Calculated properties

formula & space group & system & functional & remark & result \\
\hline
AlF₃ bulk & R-3c & etch reaction AlF3(s) + HCOOH(g) → AlF2(HCOO)(g) + HF(g) & r2SCAN+rVV10 & - & overall reaction energy per atom removed 3.08 eV \\
Pd single atom on defective free-standing graphene with one C vacancy & - & - & HSE06+rVV10 on r2SCAN+rVV10 geometries & the same calculation in r2SCAN+rVV10 missed its lab check & binding energy (at its deepest site, against the free atom, positive if bound) 5.21 eV; energy relative to the free atom (at the transition state for passing through) -1.76 eV; energy relative to an adatom on the pristine sheet (at its deepest site) -4.03 eV; energy relative to an adatom on the pristine sheet (at the transition state for passing through) -0.57 eV \\
gaseous (COF)2 & - & name: oxalyl fluoride & r2SCAN-D4//ωB97X-D3(BJ) & this method's mean absolute error is over its lab check's limit & vertical ionization energy 11.86 eV; adiabatic electron affinity 1.70 eV \\
F atom elimination from SbH₂F upon gas-phase electron capture to leave the SbH₂⁻ anion & - & - & PBE0-D3(BJ)//ωB97X-D3(BJ) & not checked against measurements & thermochemical threshold energy at 0 K 2.89 eV \\